First-principles data

At the r2SCAN on HSE06 geometries level, Sc on the Zr site adjacent to Sc on the Zr site in monoclinic ZrO<sub>2</sub> in #14 (charge -1, spin 1/2, about C1 symmetry, nucleus: O with 3 Zr at 2.05 to 2.20 Å, 2.72 Å from the atom with the most spin) (remark: this charge is never the stable one) shows a ¹⁷O quadrupole coupling constant of -1.46 MHz and a spin density integrated over the atom's Voronoi cell of 0.061 electrons.

According to hybrid DFT (HSE06), Ca on Hf's site next to Ta on Hf's site in monoclinic HfO2 in P21/c (charge -2, spin 1/2, about C1 symmetry, nucleus: O with 1 Ta at 2.04 Å and 2 Hf at 2.06 to 2.12 Å, 2.04 Å from the atom with the most spin) (remark: the sign means little, as η is near 1) has a ¹⁷O quadrupole coupling constant of -1.71 MHz and an asymmetry parameter η of 0.95.